Relaxed structures from a DFT study of an ordered monolayer of the phosphonic acid C6H2F5O3P (R-PO(OH)2 → RPO3H* + H*, R = pentafluorophenyl, H* on a surface anion) on bare monoclinic HfO2(001)

They can include metastable forms, forms that only their symmetry keeps from distorting, and reference structures, such as a clean host or a free molecule. Many lattices were held, and may come from another functional. Learned potentials proposed many of the starting structures, and made any amorphous part.

A slab (12 C, 10 F, 4 H, 16 Hf, 38 O and 2 P atoms), relaxed in rev-vdW-DF2 with the first 12 atoms held:
82
Lattice="10.179 0 0 0 5.1842 0 0 0 36" pbc="T T F"
O 4.043 3.686 1
O 9.132 3.686 1
O 1.29 1.035 1.263
O 6.38 1.035 1.263
Hf 2.806 4.949 1.895
Hf 7.896 4.949 1.895
Hf 0.106 2.399 2.099
Hf 5.196 2.399 2.099
O 1.55 3.67 2.667
O 6.64 3.67 2.667
O 3.633 1.3 2.998
O 8.723 1.3 2.998
O 3.933 3.963 3.569
O 9.025 3.965 3.578
O 0.88 1.586 3.98
O 5.963 1.6 3.998
Hf 2.472 2.81 4.465
Hf 7.567 2.808 4.464
Hf 4.752 0.215 4.82
Hf 9.834 0.232 4.826
O 1.215 4.157 5.318
O 6.338 4.176 5.287
O 3.189 1.291 5.74
O 8.262 1.304 5.763
O 3.589 3.835 6.13
O 8.697 3.855 6.166
O 0.47 1.052 6.624
O 5.535 0.965 6.678
Hf 2.074 4.987 7.089
Hf 7.166 4.956 7.097
Hf 4.307 2.368 7.467
Hf 9.418 2.389 7.492
O 5.938 3.549 7.907
O 0.763 3.713 8.041
O 2.686 1.385 8.344
O 7.891 1.28 8.423
O 3.228 4.001 8.694
O 8.259 3.933 8.808
O 0.072 1.511 9.245
O 5.039 1.572 9.322
Hf 1.759 2.757 9.651
Hf 6.659 2.783 9.728
Hf 8.955 0.248 10.092
Hf 3.97 0.082 10.266
O 5.501 4.023 10.656
O 7.215 1.05 10.833
O 2.264 1.162 10.895
O 0.184 3.843 10.884
O 2.815 3.726 11.142
O 8.058 3.645 11.466
H 6.718 0.703 11.606
O 9.584 1.53 11.751
H 2.249 1.348 11.871
P 9.426 3.034 11.874
H 2.788 3.386 12.086
O 4.617 0.768 12.183
H 5.413 3.476 12.188
O 5.396 2.993 13.088
F 1.195 5.152 13.218
P 4.347 1.837 13.264
O 2.909 2.299 13.315
C 9.834 3.37 13.602
F 6.611 5.055 13.921
C 0.57 4.318 14.068
F 8.378 1.585 14.216
C 9.294 2.51 14.57
C 4.848 1.172 14.872
C 5.859 0.211 14.987
C 0.908 4.42 15.414
F 1.787 0.173 15.823
C 9.651 2.56 15.911
C 4.235 1.585 16.06
F 3.321 2.582 16.061
C 6.16 4.788 16.202
C 0.369 3.534 16.342
F 7.117 3.837 16.278
F 9.107 1.695 16.791
C 4.534 1.01 17.293
C 5.489 5.181 17.359
F 0.709 3.62 17.634
F 3.907 1.42 18.411
F 5.781 4.598 18.533

A slab (12 C, 10 F, 4 H, 16 Hf, 38 O and 2 P atoms), relaxed in rev-vdW-DF2 with the first 12 atoms held:
82
Lattice="-5.0895 5.1842 0 -5.0895 -5.1842 0 0 0 36" pbc="T T F"
O -6.136 -1.498 1
O -6.136 3.686 1
O -8.889 1.035 1.263
O -3.799 1.035 1.263
Hf -7.373 -0.235 1.895
Hf -2.283 -0.235 1.895
Hf -4.983 -2.785 2.099
Hf -4.983 2.399 2.099
O -8.629 -1.515 2.667
O -3.539 -1.515 2.667
O -6.546 1.299 2.998
O -1.456 1.299 2.998
O -6.24 -1.22 3.574
O -6.242 3.966 3.575
O -4.224 -3.577 4.007
O -4.223 1.606 4.008
Hf -7.701 -2.376 4.463
Hf -2.609 -2.379 4.461
Hf -5.428 0.215 4.829
Hf -0.341 0.219 4.829
O -8.923 -0.992 5.276
O -3.836 -1.003 5.284
O -6.997 1.296 5.739
O -1.912 1.299 5.745
O -6.569 -1.343 6.157
O -1.481 -1.348 6.161
O -4.667 -4.236 6.701
O -4.667 0.942 6.706
Hf -8.1 -0.229 7.1
Hf -3.012 -0.234 7.101
Hf -5.861 -2.805 7.474
Hf -5.878 2.364 7.474
O -4.226 -1.64 7.922
O -4.215 3.511 7.89
O -7.444 1.322 8.352
O -2.329 1.308 8.375
O -6.982 -1.224 8.799
O -1.895 -1.232 8.807
O -5.127 -3.546 9.354
O -5.143 1.623 9.377
Hf -3.411 -2.448 9.738
Hf -3.423 2.733 9.7
Hf -1.16 0.195 10.148
Hf -6.232 0.154 10.194
O -4.565 4.248 10.497
O -4.56 -0.981 10.601
H -8.76 0.258 10.782
O -8.062 0.997 10.809
O -2.989 1.011 10.827
H -3.67 0.257 10.853
O -7.103 -1.781 11.377
O -1.965 -1.823 11.427
H -4.62 3.843 11.891
O -5.856 -3.976 11.995
O -5.902 1.125 12.092
H -4.69 -1.311 12.155
P -6.335 -2.609 12.473
P -6.221 2.565 12.5
O -4.888 3.327 12.761
O -5.121 -1.755 12.972
F -2.99 0.205 13.493
F -8.679 1.043 13.574
C -7.309 -2.765 13.984
C -6.998 2.631 14.141
C -2.946 1.27 14.319
C -8.144 1.896 14.468
F -6.728 -0.542 14.663
C -7.338 -1.716 14.915
F -5.456 4.296 14.972
C -6.502 3.469 15.159
C -3.654 1.169 15.514
C -3.691 -3.173 15.702
F -4.37 0.064 15.803
F -4.851 -3.809 15.949
C -8.004 -1.812 16.133
C -1.99 -1.646 16.423
C -3.625 2.216 16.433
C -3.143 -2.371 16.696
F -8 -0.777 16.995
F -1.482 -0.814 17.355
F -4.308 2.115 17.584
F -3.754 -2.257 17.884

A slab (12 C, 10 F, 4 H, 16 Hf, 38 O and 2 P atoms), relaxed in rev-vdW-DF2 with the first 12 atoms held:
82
Lattice="5.0895 0 0 0 10.3684 0 0 0 36" pbc="T T F"
O 4.043 3.686 1
O 4.043 8.87 1
O 1.29 1.035 1.263
O 1.29 6.219 1.263
Hf 2.806 4.949 1.895
Hf 2.806 10.133 1.895
Hf 0.106 2.399 2.099
Hf 0.106 7.583 2.099
O 1.55 3.67 2.667
O 1.55 8.854 2.667
O 3.633 1.3 2.998
O 3.633 6.484 2.998
O 3.937 3.966 3.574
O 3.937 9.15 3.574
O 0.866 1.608 4.006
O 0.866 6.792 4.006
Hf 2.478 2.809 4.461
Hf 2.478 7.993 4.461
Hf 4.749 0.219 4.828
Hf 4.749 5.403 4.828
O 1.254 4.188 5.277
O 1.254 9.373 5.276
O 3.179 1.302 5.749
O 3.179 6.486 5.749
O 3.61 3.843 6.157
O 3.609 9.028 6.156
O 0.427 0.948 6.696
O 0.427 6.132 6.696
Hf 2.077 4.951 7.1
Hf 2.077 10.135 7.1
Hf 4.309 2.369 7.471
Hf 4.309 7.554 7.471
O 0.871 3.524 7.896
O 0.871 8.708 7.896
O 2.759 1.297 8.387
O 2.759 6.482 8.388
O 3.194 3.945 8.799
O 3.194 9.129 8.798
O 5.065 1.619 9.335
O 5.065 6.802 9.334
Hf 1.66 2.744 9.724
Hf 1.661 7.927 9.724
Hf 3.928 0.191 10.149
Hf 3.928 5.376 10.15
O 0.51 4.23 10.529
O 0.509 9.414 10.528
H 1.421 0.28 10.844
H 1.42 5.464 10.843
O 2.115 1.016 10.865
O 2.115 6.2 10.865
O 3.056 3.416 11.401
O 3.055 8.599 11.401
O 4.385 1.26 11.963
O 4.384 6.443 11.963
H 0.422 9.118 12.05
H 0.423 3.935 12.054
P 3.897 2.616 12.458
P 3.896 7.8 12.458
O 0.011 3.511 12.892
O 0.01 8.695 12.89
F 2.037 4.593 13.836
F 2.033 9.776 13.838
C 3.085 2.469 14.061
C 3.085 7.653 14.061
F 4.375 0.534 14.6
C 2.25 3.473 14.559
F 4.38 5.722 14.6
C 2.248 8.655 14.56
C 3.466 1.462 14.956
C 3.469 6.648 14.956
C 1.687 3.397 15.83
C 1.684 8.575 15.83
C 2.958 1.392 16.25
C 2.961 6.576 16.25
F 0.857 4.355 16.285
F 0.848 9.529 16.284
C 2.035 2.344 16.675
C 2.034 7.523 16.674
F 3.348 0.408 17.086
F 3.355 5.594 17.087
F 1.509 2.273 17.907
F 1.505 7.448 17.905

A slab (12 C, 10 F, 4 H, 16 Hf, 38 O and 2 P atoms), relaxed in rev-vdW-DF2 with the first 12 atoms held:
82
Lattice="-5.0895 5.1842 0 -5.0895 -5.1842 0 0 0 36" pbc="T T F"
O -6.136 -1.498 1
O -6.136 3.686 1
O -8.889 1.035 1.263
O -3.799 1.035 1.263
Hf -7.373 -0.235 1.895
Hf -2.283 -0.235 1.895
Hf -4.983 -2.785 2.099
Hf -4.983 2.399 2.099
O -8.629 -1.515 2.667
O -3.539 -1.515 2.667
O -6.546 1.299 2.998
O -1.456 1.299 2.998
O -6.227 -1.213 3.548
O -6.226 3.972 3.547
O -4.26 -3.521 4.065
O -4.262 1.664 4.066
Hf -7.682 -2.372 4.454
Hf -2.591 -2.373 4.452
Hf -5.432 0.197 4.837
Hf -0.342 0.198 4.835
O -8.843 -0.901 5.2
O -3.754 -0.904 5.199
O -7.007 1.305 5.783
O -1.916 1.306 5.78
O -6.52 -1.353 6.091
O -1.429 -1.355 6.09
O -4.746 -4.408 6.802
O -4.746 0.773 6.802
Hf -8.09 -0.26 7.086
Hf -2.996 -0.26 7.08
Hf -5.824 -2.795 7.427
Hf -5.828 2.384 7.428
O -3.997 -1.937 7.628
O -3.996 3.239 7.621
O -7.355 1.257 8.474
O -2.263 1.256 8.468
O -6.88 -1.232 8.673
O -1.793 -1.236 8.67
O -5.115 -3.315 9.382
O -5.117 1.862 9.382
Hf -3.337 -2.409 9.67
O -4.295 -0.55 9.697
O -9.379 -0.544 9.668
Hf -3.338 2.772 9.659
Hf -6.171 0.241 10.004
Hf -1.079 0.241 9.991
H -8.855 0.065 10.313
H -3.762 0.067 10.33
O -7.949 1.018 10.885
O -2.857 1.021 10.879
O -6.543 -1.636 11.186
O -6.548 3.558 11.182
O -4.08 -2.068 11.705
O -4.077 3.125 11.67
H -2.927 1.129 11.849
O -5.695 -3.999 11.914
H -8.027 1.124 11.855
O -5.707 1.211 11.941
P -5.511 -2.473 12.032
P -5.505 2.735 12.03
F -8.979 -0.379 13.686
C -5.75 3.28 13.746
C -5.83 -2.01 13.757
F -4.016 -0.447 13.831
F -2.606 1.688 13.907
F -7.643 1.856 14.029
C -4.957 4.28 14.327
C -5.09 -1.021 14.413
C -6.899 -2.555 14.473
C -6.806 2.802 14.525
C -5.208 4.775 15.605
C -5.398 -0.593 15.702
C -7.22 -2.155 15.767
C -1.982 -1.913 15.808
F -9.5 0.538 16.137
F -4.648 0.35 16.303
C -6.468 -1.16 16.385
C -1.18 -0.912 16.35
F -3.176 2.486 16.422
F -3.019 -2.392 16.524
F -6.77 -0.758 17.628
F -1.426 -0.44 17.582

A slab (12 C, 10 F, 4 H, 16 Hf, 38 O and 2 P atoms), relaxed in rev-vdW-DF2 with the first 12 atoms held:
82
Lattice="-5.0895 5.1842 0 -5.0895 -5.1842 0 0 0 36" pbc="T T F"
O -6.136 -1.498 1
O -6.136 3.686 1
O -8.889 1.035 1.263
O -3.799 1.035 1.263
Hf -7.373 -0.235 1.895
Hf -2.283 -0.235 1.895
Hf -4.983 -2.785 2.099
Hf -4.983 2.399 2.099
O -8.629 -1.515 2.667
O -3.539 -1.515 2.667
O -6.546 1.299 2.998
O -1.456 1.299 2.998
O -6.235 -1.214 3.564
O -6.234 3.972 3.564
O -4.243 -3.554 4.036
O -4.243 1.629 4.036
Hf -7.688 -2.381 4.456
Hf -2.596 -2.384 4.453
Hf -5.432 0.207 4.839
Hf -0.343 0.211 4.839
O -8.889 -0.957 5.238
O -3.799 -0.965 5.241
O -7.007 1.292 5.749
O -1.92 1.292 5.751
O -6.545 -1.364 6.131
O -1.453 -1.366 6.129
O -4.714 -4.317 6.778
O -4.712 0.861 6.77
Hf -8.097 -0.259 7.081
Hf -3 -0.253 7.074
Hf -5.85 -2.79 7.487
Hf -5.85 2.384 7.479
O -4.14 -1.758 7.808
O -4.126 3.392 7.786
O -7.417 1.282 8.38
O -2.327 1.282 8.388
O -6.948 -1.233 8.746
O -1.858 -1.23 8.743
O -5.187 -3.369 9.495
O -5.179 1.784 9.487
Hf -3.387 -2.447 9.742
Hf -3.391 2.717 9.744
Hf -6.369 0.257 10.065
Hf -1.268 0.264 10.058
O -4.462 4.456 10.234
O -4.481 -0.763 10.353
H -8.982 -0.044 10.715
H -3.899 -0.083 10.819
O -7.901 1.21 10.889
O -2.783 1.203 10.917
O -7.221 -1.467 11.336
O -2.067 -1.463 11.359
O -0.565 0.15 12.41
O -5.842 0.218 12.41
O -5.033 2.841 12.501
P -6.188 3.919 12.547
P -6.401 -1.177 12.608
H -5.302 1.88 12.619
H -5.478 -3.217 12.775
O -5.255 -2.242 12.802
F -3.506 0.112 13.65
F -8.3 0.909 13.781
C -7.378 -1.266 14.136
C -1.873 -1.52 14.167
C -3.016 -0.793 14.514
C -8.17 -0.186 14.554
F -6.595 -3.46 14.71
F -5.375 2.025 14.928
C -7.296 -2.349 15.022
C -6.461 2.798 15.148
C -3.663 -0.955 15.735
C -8.826 -0.183 15.783
F -4.804 -0.296 16.015
F -4.495 -4.318 16.161
C -2.832 2.827 16.265
C -7.057 2.658 16.399
C -8.694 -1.267 16.649
C -3.126 -1.812 16.691
F -2.72 1.756 17.077
F -6.548 1.799 17.306
F -4.245 3.917 17.828
F -3.736 -1.965 17.875

A slab (12 C, 10 F, 4 H, 24 Hf, 54 O and 2 P atoms), relaxed in rev-vdW-DF2 with the first 18 atoms held:
106
Lattice="-10.179 5.1842 0 -5.0895 -5.1842 0 0 0 36" pbc="T T F"
O -11.226 -1.498 1
O -6.136 -1.498 1
O -11.226 3.686 1
O -13.978 1.035 1.263
O -8.889 1.035 1.263
O -3.799 1.035 1.263
Hf -12.462 -0.235 1.895
Hf -7.373 -0.235 1.895
Hf -2.283 -0.235 1.895
Hf -4.983 -2.785 2.099
Hf -10.072 2.399 2.099
Hf -4.983 2.399 2.099
O -8.629 -1.515 2.667
O -3.539 -1.515 2.667
O -8.629 3.67 2.667
O -6.546 -3.885 2.998
O -11.635 1.299 2.998
O -6.546 1.299 2.998
O -11.318 -1.204 3.544
O -6.241 -1.232 3.576
O -11.325 3.969 3.562
O -4.214 -3.582 3.991
O -9.328 1.643 4.028
O -4.255 1.631 4.07
Hf -2.599 -2.379 4.445
Hf -7.68 2.809 4.442
Hf -7.704 -2.371 4.49
Hf -5.422 -4.964 4.826
Hf -10.512 0.218 4.812
Hf -5.445 0.18 4.858
O -8.872 -0.901 5.232
O -3.813 -1.004 5.268
O -8.902 4.192 5.268
O -12.068 1.316 5.731
O -7.005 -3.898 5.782
O -7.011 1.31 5.761
O -11.615 -1.342 6.076
O -1.447 -1.333 6.138
O -6.569 -1.365 6.163
O -4.617 -4.206 6.651
O -4.759 0.766 6.777
O -9.8 0.884 6.798
Hf -13.106 -0.152 7.032
Hf -3.015 -0.258 7.102
Hf -8.174 -0.313 7.16
Hf -5.894 2.338 7.393
Hf -5.844 -2.838 7.491
Hf -10.866 2.471 7.492
O -9.119 -2.043 7.58
O -4.158 -1.719 7.91
O -9.249 3.669 7.919
O -12.379 1.326 8.41
O -7.442 1.264 8.4
O -7.4 -3.965 8.487
O -11.955 -1.193 8.616
O -1.825 -1.276 8.733
O -6.856 -1.343 8.78
O -4.947 -3.64 9.288
O -5.231 1.765 9.365
O -10.109 1.93 9.448
Hf -8.577 -2.466 9.638
O -9.224 -0.581 9.563
Hf -3.42 -2.404 9.803
Hf -8.408 2.991 9.776
Hf -11.071 0.252 9.875
Hf -0.997 0.037 10.043
Hf -6.425 0.241 9.964
O -4.428 -0.534 10.253
O -9.536 4.334 10.657
O -12.577 1.292 10.94
O -7.034 -3.476 11.065
O -11.789 -1.463 11.114
O -7.787 1.37 11.082
H -4.076 -0.37 11.159
O -2.217 -1.167 11.307
H -8.499 0.827 11.518
O -6.729 -1.07 11.603
O -9.441 -2.392 11.664
O -4.705 -2.702 11.797
H -12.966 0.996 11.783
P -6.194 -2.466 11.952
H -1.823 -1.686 12.03
O -10.168 0.067 12.005
P -10.548 -1.422 12.073
F -0.585 0.209 13.45
C -6.693 -2.829 13.654
C -11.14 -1.934 13.704
F -4.944 1.109 13.678
F -12.401 0.092 13.898
F -7.815 -0.737 14.044
C -6.402 -4.092 14.181
C -5.758 2.007 14.282
C -12.033 -1.111 14.405
C -7.46 -1.974 14.455
C -1.761 0.674 15.429
C -6.295 1.62 15.508
C -7.504 3.704 15.624
C -7.914 -2.363 15.714
F -1.479 -0.562 15.884
F -5.973 0.425 16.045
C -7.612 -3.633 16.203
C -7.172 2.469 16.182
F -13.451 -0.662 16.262
F -8.661 -1.518 16.457
F -2.967 1.174 17.412
F -7.699 2.097 17.357

A slab (12 C, 10 F, 4 H, 24 Hf, 54 O and 2 P atoms), relaxed in rev-vdW-DF2 with the first 18 atoms held:
106
Lattice="-10.179 5.1842 0 -5.0895 -5.1842 0 0 0 36" pbc="T T F"
O -11.226 -1.498 1
O -6.136 -1.498 1
O -11.226 3.686 1
O -13.978 1.035 1.263
O -8.889 1.035 1.263
O -3.799 1.035 1.263
Hf -12.462 -0.235 1.895
Hf -7.373 -0.235 1.895
Hf -2.283 -0.235 1.895
Hf -4.983 -2.785 2.099
Hf -10.072 2.399 2.099
Hf -4.983 2.399 2.099
O -8.629 -1.515 2.667
O -3.539 -1.515 2.667
O -8.629 3.67 2.667
O -6.546 -3.885 2.998
O -11.635 1.299 2.998
O -6.546 1.299 2.998
O -11.316 -1.201 3.541
O -6.24 -1.229 3.568
O -11.323 3.969 3.562
O -4.225 -3.57 4.009
O -9.33 1.646 4.031
O -4.262 1.643 4.078
Hf -2.596 -2.379 4.445
Hf -7.677 2.808 4.439
Hf -7.702 -2.369 4.488
Hf -5.424 -4.97 4.834
Hf -10.514 0.219 4.816
Hf -5.448 0.179 4.853
O -3.798 -0.978 5.246
O -8.864 -0.892 5.229
O -8.894 4.2 5.253
O -12.074 1.314 5.733
O -7.013 -3.897 5.793
O -7.009 1.31 5.764
O -6.557 -1.367 6.143
O -11.607 -1.341 6.066
O -1.447 -1.341 6.138
O -4.65 -4.26 6.688
O -4.768 0.748 6.791
O -9.799 0.886 6.811
Hf -13.108 -0.171 7.034
Hf -3.026 -0.267 7.096
Hf -8.157 -0.301 7.152
Hf -5.864 2.353 7.387
Hf -5.856 -2.839 7.484
Hf -10.886 2.464 7.493
O -9.094 -2.038 7.569
O -4.128 -1.789 7.828
O -9.228 3.608 7.898
O -12.355 1.278 8.402
O -7.432 1.286 8.411
O -7.41 -3.98 8.522
O -11.95 -1.211 8.598
O -6.883 -1.329 8.733
O -1.837 -1.282 8.733
O -4.998 -3.596 9.33
O -5.22 1.823 9.362
O -9.288 -0.554 9.545
O -10.132 1.996 9.525
Hf -8.588 -2.409 9.672
Hf -8.312 2.843 9.698
Hf -3.513 -2.27 9.84
Hf -11.103 0.278 9.867
Hf -1.084 0.086 10.001
Hf -6.28 0.177 9.966
O -4.496 -0.594 10.178
O -9.415 4.446 10.611
H -13.882 -0.001 10.901
O -12.701 1.269 10.942
O -7.097 -3.55 11.138
O -11.855 -1.452 11.085
O -7.719 1.338 11.083
O -2.137 -1.186 11.286
O -6.867 -1.143 11.515
H -8.419 0.782 11.507
O -9.503 -2.346 11.68
O -4.781 -2.69 11.873
H -12.56 1.441 11.893
P -6.272 -2.482 11.981
O -10.28 0.098 12.006
P -10.631 -1.399 12.071
H -2.616 -0.864 12.07
F -0.806 0.252 13.609
C -6.793 -2.727 13.698
C -11.236 -1.916 13.694
F -12.657 0.004 13.78
F -4.886 1.215 13.769
F -7.774 -0.55 13.982
C -6.553 -3.966 14.302
C -12.208 -1.143 14.344
C -5.772 2.072 14.325
C -7.493 -1.784 14.458
C -1.902 0.906 15.583
C -6.309 1.69 15.552
C -7.679 3.674 15.563
C -7.946 -2.068 15.745
F -1.668 -0.306 16.119
F -5.916 0.536 16.134
F -13.703 -0.741 16.152
C -7.264 2.49 16.175
C -7.698 -3.318 16.309
F -8.634 -1.141 16.443
F -7.791 2.117 17.35
F -8.142 -3.599 17.544

A slab (12 C, 10 F, 4 H, 24 Hf, 54 O and 2 P atoms), relaxed in rev-vdW-DF2 with the first 18 atoms held:
106
Lattice="-10.179 5.1842 0 -5.0895 -5.1842 0 0 0 36" pbc="T T F"
O -11.226 -1.498 1
O -6.136 -1.498 1
O -11.226 3.686 1
O -13.978 1.035 1.263
O -8.889 1.035 1.263
O -3.799 1.035 1.263
Hf -12.462 -0.235 1.895
Hf -7.373 -0.235 1.895
Hf -2.283 -0.235 1.895
Hf -4.983 -2.785 2.099
Hf -10.072 2.399 2.099
Hf -4.983 2.399 2.099
O -8.629 -1.515 2.667
O -3.539 -1.515 2.667
O -8.629 3.67 2.667
O -6.546 -3.885 2.998
O -11.635 1.299 2.998
O -6.546 1.299 2.998
O -11.33 -1.223 3.574
O -6.249 -1.217 3.571
O -11.323 3.973 3.559
O -4.226 -3.568 4.012
O -9.314 1.609 4.014
O -4.224 1.603 3.997
Hf -2.607 -2.367 4.447
Hf -7.7 -2.382 4.461
Hf -7.697 2.809 4.472
Hf -5.421 -4.968 4.833
Hf -10.513 0.207 4.827
Hf -5.451 0.23 4.825
O -8.936 -1.02 5.29
O -3.845 -0.988 5.253
O -8.896 4.219 5.26
O -7.001 -3.886 5.764
O -12.087 1.305 5.753
O -7.021 1.297 5.771
O -1.475 -1.338 6.103
O -6.581 -1.351 6.152
O -11.64 -1.349 6.166
O -4.662 -4.246 6.724
O -9.754 0.929 6.691
O -4.661 0.98 6.662
Hf -8.126 -0.261 7.116
Hf -13.143 -0.2 7.091
Hf -3.031 -0.221 7.053
Hf -10.945 2.382 7.431
Hf -5.898 -2.826 7.493
Hf -5.867 2.356 7.52
O -9.25 3.525 7.82
O -4.26 -1.625 7.874
O -9.332 -1.658 7.97
O -7.448 -3.928 8.439
O -12.466 1.307 8.421
O -7.431 1.245 8.457
O -1.891 -1.258 8.644
O -6.989 -1.32 8.743
O -12.039 -1.207 8.833
O -5.033 1.533 9.296
O -10.149 1.742 9.281
O -5.139 -3.518 9.385
Hf -3.499 -2.332 9.734
Hf -8.525 2.864 9.675
Hf -8.589 -2.44 9.856
Hf -6.225 0.025 10.046
Hf -1.15 0.07 9.978
Hf -11.386 0.419 10.181
O -9.502 -0.574 10.365
O -9.582 4.348 10.413
O -4.608 -0.927 10.548
H -13.839 0.403 10.903
O -13.196 1.189 10.927
O -2.454 1.233 11.074
O -7.214 1.652 11.125
O -1.974 -1.561 11.189
O -7.321 -1.25 11.334
H -9.131 -0.413 11.265
O -11.928 -1.171 11.549
O -4.814 2.364 11.724
H -2.994 0.842 11.791
O -10.772 1.611 11.834
P -6.288 2.64 11.974
H -6.97 -1.702 12.122
P -11.384 2.911 12.426
O -10.481 3.852 13.131
F -3.727 -0.668 13.216
F -8.589 1.076 13.41
C -12.779 2.414 13.504
C -3.726 -1.959 13.655
C -6.588 2.352 13.721
F -11.748 0.358 14.129
C -12.829 1.172 14.142
F -9.695 -1.598 14.239
C -7.689 1.651 14.23
C -4.892 -2.414 14.263
F -5.996 -1.619 14.315
C -5.685 2.888 14.654
C -4.927 -3.684 14.84
C -13.959 0.709 14.812
F -13.938 -0.48 15.442
F -6.041 -4.112 15.455
C -7.901 1.508 15.599
C -5.874 2.751 16.025
F -8.976 0.842 16.055
C -6.992 2.063 16.497
F -10.089 -1.897 16.895
F -7.191 1.935 17.817

A slab (12 C, 10 F, 4 H, 24 Hf, 54 O and 2 P atoms), relaxed in rev-vdW-DF2 with the first 18 atoms held:
106
Lattice="-10.179 5.1842 0 -5.0895 -5.1842 0 0 0 36" pbc="T T F"
O -11.226 -1.498 1
O -6.136 -1.498 1
O -11.226 3.686 1
O -13.978 1.035 1.263
O -8.889 1.035 1.263
O -3.799 1.035 1.263
Hf -12.462 -0.235 1.895
Hf -7.373 -0.235 1.895
Hf -2.283 -0.235 1.895
Hf -4.983 -2.785 2.099
Hf -10.072 2.399 2.099
Hf -4.983 2.399 2.099
O -8.629 -1.515 2.667
O -3.539 -1.515 2.667
O -8.629 3.67 2.667
O -6.546 -3.885 2.998
O -11.635 1.299 2.998
O -6.546 1.299 2.998
O -11.339 -1.211 3.586
O -6.239 -1.214 3.562
O -11.33 3.952 3.578
O -4.204 -3.596 3.985
O -9.315 1.604 4.007
O -4.23 1.614 4.004
Hf -7.707 -2.366 4.445
Hf -2.606 -2.384 4.469
Hf -7.698 2.798 4.473
Hf -5.402 -4.982 4.811
Hf -10.529 0.229 4.841
Hf -5.44 0.23 4.83
O -8.942 -0.99 5.272
O -3.824 -0.982 5.251
O -8.931 4.147 5.315
O -6.978 -3.896 5.712
O -12.099 1.294 5.779
O -7.01 1.301 5.764
O -6.589 -1.341 6.107
O -11.661 -1.35 6.183
O -1.468 -1.363 6.187
O -4.613 -4.213 6.63
O -9.751 0.982 6.714
O -4.665 0.963 6.692
Hf -8.135 -0.257 7.105
Hf -13.172 -0.227 7.116
Hf -3.003 -0.216 7.067
Hf -5.874 -2.827 7.375
Hf -5.888 2.362 7.527
Hf -10.938 2.382 7.553
O -4.265 -1.604 7.824
O -9.328 -1.671 7.912
O -9.344 3.614 8.006
O -7.4 -3.871 8.306
O -7.411 1.211 8.441
O -12.47 1.265 8.47
O -6.947 -1.32 8.706
O -12.053 -1.249 8.821
O -1.943 -1.22 8.839
O -5.001 -3.637 9.18
O -10.076 1.554 9.399
O -5.084 1.577 9.384
Hf -3.549 -2.315 9.641
Hf -8.442 -2.601 9.725
Hf -8.602 2.889 9.869
Hf -6.277 0.087 10.011
Hf -1.067 0.256 10.145
Hf -11.349 0.225 10.158
O -9.588 -0.985 10.511
O -4.612 -0.95 10.56
O -10.007 4.008 10.703
O -2.732 1.068 10.851
O -12.571 1.789 11
O -7.542 1.333 11.089
O -7.101 -1.598 11.306
O -12.575 -1.19 11.3
H -9.314 -0.719 11.417
O -5.453 -3.594 11.825
H -7.182 1.684 11.952
H -12.522 1.84 11.978
P -6.268 -2.425 12.358
H -4.711 -1.012 12.379
O -10.967 0.18 12.371
P -11.829 -1.063 12.7
O -5.31 -1.39 13.087
O -6.096 2.826 13.072
F -1.898 -0.059 13.533
C -7.425 -2.881 13.651
C -13.135 -0.661 13.9
F -8.044 -0.586 13.859
F -12.754 1.712 13.934
F -8.702 2.222 13.892
C -2.574 0.989 14.069
C -8.191 -1.872 14.252
C -13.422 0.615 14.391
C -8.847 3.475 14.378
C -3.508 0.696 15.059
C -9.149 -2.144 15.219
C -9.833 3.665 15.34
C -14.406 0.838 15.351
F -3.681 -0.568 15.477
C -4.262 1.724 15.625
F -9.9 -1.155 15.738
F -4.488 -3.107 15.809
F -10.576 2.633 15.782
C -10.058 4.947 15.836
F -5.19 1.441 16.55
F -0.84 -0.028 16.753

A slab (6 C, 5 F, 2 H, 16 Hf, 35 O and 1 P atoms), relaxed in rev-vdW-DF2 with the first 12 atoms held:
65
Lattice="5.0895 0 0 0 10.3684 0 0 0 36" pbc="T T F"
O 4.043 3.686 1
O 4.043 8.87 1
O 1.29 1.035 1.263
O 1.29 6.219 1.263
Hf 2.806 4.949 1.895
Hf 2.806 10.133 1.895
Hf 0.106 2.399 2.099
Hf 0.106 7.583 2.099
O 1.55 3.67 2.667
O 1.55 8.854 2.667
O 3.633 1.3 2.998
O 3.633 6.484 2.998
O 3.934 3.965 3.569
O 3.929 9.147 3.574
O 0.888 1.576 3.967
O 0.874 6.775 3.995
Hf 2.476 2.801 4.458
Hf 2.479 7.982 4.467
Hf 4.748 0.227 4.817
Hf 4.747 5.406 4.832
O 1.232 4.157 5.299
O 1.21 9.32 5.316
O 3.172 6.467 5.741
O 3.188 1.292 5.753
O 3.616 3.837 6.122
O 3.582 9.012 6.157
O 0.495 1.049 6.59
O 0.439 6.174 6.695
Hf 2.091 4.956 7.081
Hf 2.045 10.139 7.078
Hf 4.345 2.402 7.465
Hf 4.304 7.565 7.532
O 0.865 3.592 7.979
O 0.69 8.935 8.031
O 2.803 1.296 8.409
O 2.702 6.482 8.355
O 3.299 3.912 8.73
O 3.12 9.086 8.726
O 0.187 1.457 9.178
O 5.062 6.816 9.424
Hf 1.73 2.697 9.642
Hf 1.465 8.224 9.919
Hf 3.976 0.095 9.976
Hf 3.529 5.65 10.095
O 1.708 4.566 10.519
O 0.015 9.207 10.862
O 3.375 2.064 11.002
O 2.557 7.024 11.042
O 2.345 9.962 11.045
H 1.183 4.817 11.302
O 0.727 2.328 11.588
O 4.299 4.368 11.618
H 1.709 10.361 11.665
P 4.416 2.857 11.862
C 3.994 2.51 13.586
F 2.254 4.153 13.566
F 0.557 0.778 13.812
C 2.945 3.192 14.218
C 4.633 1.51 14.332
C 2.555 2.909 15.523
C 4.266 1.215 15.643
F 1.531 3.576 16.093
C 3.221 1.917 16.242
F 4.923 0.266 16.336
F 2.855 1.639 17.501
